DFT results

Task: estimate the DFT-PBEsol result for Hf$_2$ZrC$_3$ (space group I4/mmm).
Answer: near-Fermi-level density of states (DOS, window half-width ≈ 0.2 eV) 0.141 states/eV per atom, intraband plasma frequency ω$_p$ (isotropic average) 3.190 eV, basal-plane Drude plasma energy ħω_p 3.192 eV, Drude plasma energy ħω_p along the c axis 3.184 eV, direction-averaged resistivity scaling figure of merit (ρ$_{0λ}$) 31.88 10⁻¹⁶ Ω m² and ρ$_{0λ}$ within the basal plane 32.22 10⁻¹⁶ Ω m²

Experimentally, unstrained MnAl (τ, P4/mmm) has an ordered moment of 1.94 μB (for Mn).
Task: estimate the rev-vdW-DF2 result for τ-manganese aluminum (-2.4% biaxial strain in the (110) plane).
Answer: near-Fermi-level density of states (DOS, window half-width ≈ 0.2 eV) 0.571 states/eV per atom, average v$_F$ 4.420 10⁵ m/s, spin polarisation near the Fermi level -40.55 %, maximum spin magnetic moment on a single atom 2.175 μ_B, E$_{strain}$ 10.66 meV atom⁻¹ and ⟨σ$_∥$⟩ (tension positive) -5.521 GPa

Task: estimate the DFT-PBEsol result for CoAlSi (space group F-43m).
Answer: near-Fermi-level density of states (DOS, window half-width ≈ 0.2 eV) 0.650 states/eV per atom, average v$_F$ 5.560 10⁵ m/s, Voigt–Reuss–Hill shear modulus 59.25 GPa, E$_{Hill}$ 157.9 GPa, c$_{11}$ 231.8 GPa and c$_{12}$ 120.3 GPa

Q: What does DFT (r2SCAN) give for FeRhCu$_4$ (space group Amm2)?
A: The near-Fermi-level density of states (DOS, window half-width ≈ 0.2 eV) is 0.621 states/eV per atom, the spin polarisation near the Fermi level is -41.73 % and the maximum spin magnetic moment on a single atom is 3.198 μ_B.